{"formula": "C", "sg": "Fd-3m", "case": "shear displacement of 1/6[11-2] across the (111) slip plane, glide-set plane, p-type with a carrier density of 2×10²⁰ cm^-3", "xc": "PBEsol on r2SCAN geometries", "remark": "not checked against measurements", "unstable stacking fault energy γ_usf with relaxation only normal to the slip plane [mJ/m²]": 5449, "generalized stacking fault energy (GSFE) at the end of the slip path, relaxed only normal to the fault plane [mJ/m²]": 248}